Simulation summary

a-GaZnO (Ga:Zn = 5:1), Ga atom (bonded to 5 O; 3.88 Å from the defect) at an O vacancy (charge 0; the missing O was bonded to 3 Ga; nearest metals Ga at 1.5 Å, Ga at 1.6 Å, Ga at 2.2 Å, Ga at 3.1 Å and Zn at 3.5 Å) / r²SCAN (remark: not checked against measurements; a learned potential made the glass; with the core hole its sign may differ) / initial-state ΔBE(Ga 1s) vs. the Ga mean in the defect-free film 0.40 eV / defect-induced initial-state shift in the Ga 1s binding energy of the same atom 0.08 eV